Simulation summary

Task: estimate the r2SCAN+U result for stibivanite (VSb2O5) in C2/c.
Answer: net magnetization 0.0 μB/atom

Q: What does r2SCAN give for ScHfSn4 in Amm2, orthorhombic?
A: The nearest-neighbour spacing d(Sn–Sn) is 2.94 Å, the closest Sc–Sn contact distance is 3.01 Å and the closest Hf–Sn contact distance is 3.02 Å.

Q: What does r2SCAN give for Ca2Rh3Si5 in C2/c, monoclinic?
A: The electronic density of states at the Fermi level N(EF) is 0.28 per eV per atom.

Q: What does r2SCAN give for Fe3Rh2Ir4 in C2/m, monoclinic?
A: The elastic stiffness C44 is 175 GPa, the elastic stiffness C55 is 112 GPa, the elastic stiffness C66 is 184 GPa, the elastic stiffness C15 is 32.4 GPa, the elastic stiffness C25 is 7.8 GPa and the elastic stiffness C35 is -40.3 GPa.

Q: What does r2SCAN give for ScMoNi6 in Pmm2, orthorhombic?
A: The interband ε2 at 3 eV is 18 and the interband ε2 at 5 eV is 8.6.

Task: estimate the r2SCAN result for ScMg5Au6 in Immm, orthorhombic.
Answer: electronic density of states at the Fermi level N(EF) 0.35 per eV per atom

Q: What does r2SCAN give for Sr2Ca3Pt2 in C2/m, monoclinic (remark: metallic, and in good metals electrons carry most of the heat)?
A: The B/G is 1.97, the longitudinal sound velocity is 3.12 km/s, the speed of sound (transverse waves) is 1.72 km/s, the Debye-averaged speed of sound is 1.92 km/s, the TD is 181 K and the κph,min is 0.37 W/m-K.

Q: What does r2SCAN+rVV10 give for La2AuScTe5 in Cmc21, orthorhombic?
A: The me*[100] is 0.39 m₀, the electron effective mass me* along the c direction is 0.68 m₀ and the me* along b is 0.92 m₀.

Q: What does r2SCAN+U+rVV10 give for Cs2LiFeBr6 in Fm-3m, cubic?
A: The energy above hull (E_hull) is 12 meV atom⁻¹ and the ρ is 4.48 g cm⁻³.

Q: What does r2SCAN give for Sm2CdGe2 in P4/mbm, tetragonal?
A: The mean Sm Bader volume is 20.2 Å3, the mean Cd Bader volume is 26.1 Å3 and the mean Ge Bader volume is 25.4 Å3.

Q: What does r2SCAN+U give for CoP4O12 in P-1, triclinic?
A: The VBM offset between the two spin channels is 0.08 eV and the onset of opposite-spin states above the bottom of the conduction band is 0.39 eV.

Q: What does r2SCAN give for HfRh2Ag in P4/mmm, tetragonal?
A: The number of electrons in occupied 5d states per Hf atom is 2.8, the hafnium 5d band centre (filled states only, Fermi level at zero) is -2.77 eV, the number of electrons in occupied 4d states per Rh atom is 8.4, the rhodium 4d band centre (filled states only, Fermi level at zero) is -2.08 eV, the number of electrons in occupied 4d states per Ag atom is 9.7 and the silver 4d band centre (filled states only, Fermi level at zero) is -5.01 eV.

Task: estimate the r2SCAN+rVV10 shifted to the HSE06 gap result for Rb2K2ZnAs2 in R-3m.
Answer: long-wavelength index of refraction 2.26, optical permittivity ε_opt 5.12, real part of the complex refractive index at 589 nm 2.71, zero-frequency electronic birefringence Δn(0) 0.450, birefringence at a wavelength of 589 nm 0.691 and absorption threshold for vertical transitions at α = 1 μm⁻¹ 2.15 eV

Q: What does r2SCAN give for NH4GdP4O12 in C2/c?
A: The VBM offset between the two spin channels is 0.00 eV and the onset of opposite-spin states above the bottom of the conduction band is 1.18 eV.

Task: estimate the r2SCAN+U result for BaCoO2Br in Cmcm.
Answer: electric field gradient (EFG) Vzz at barium nuclei -1.72 ×10²¹ V/m², electric field gradient asymmetry η at the barium nucleus 0.73, magnitude of the Ba quadrupole coupling constant 9.81 MHz, maximum barium nuclear quadrupole resonance (NQR) frequency 5.32 MHz, electric field gradient (EFG) Vzz at cobalt nuclei 14.5 ×10²¹ V/m² and electric field gradient asymmetry η at the cobalt nucleus 0.15

Q: What does r2SCAN give for Ca2Ni4ZnP3 in P-4m2, tetragonal?
A: The worst-axis resistivity scaling figure of merit ρ0 × λ is 19.5 ×10⁻¹⁶ Ω m².